[r2SCAN+rVV10//rev-vdW-DF2] reaction Cu(iPr-amd)* + H* → Cu* + HiPr-amd* on Al/Cu-terminated θ-CuAl2(101), HiPr-amd: N,N'-diisopropylacetamidine, iPr-amd: N,N'-diisopropylacetamidinate (remark: this method puts whole depositions too far uphill): reaction energy (each species adsorbed separately) = 0.53 eV
[HSE06-D3(BJ)//r2SCAN+rVV10] Si3N4 (amorphous, surface NH2: 4.3 nm⁻², surface NH: 4.3 nm⁻²), etch step (*N)2SiF2 + HF(g) → (*N)SiF3 + *NH (HF breaking the Si-N back bond, with a neighbouring group of the surface as the proton's relay; once the site has reacted with 1 HF), 1.16 nm² slab cell, reaction at the Si with starting bonds of 1.59 and 1.61 Å to F and 1.73 and 1.75 Å to N, of which the 1.73 Å one is cleaved (remark: not checked against measurements; its edge-sharing tetrahedra may be unusually reactive; one patch of a glass that a learned potential made; one site of one small amorphous model; the surface is metastable, as it has a lower form): reaction energy (from the separated reactants to the product) = -0.10 eV